First-principles data

brownmillerite Sr2In2O5, -1% uniaxial strain parallel to [001]
functional: AM05
calculated band gap Eg: 1.01 eV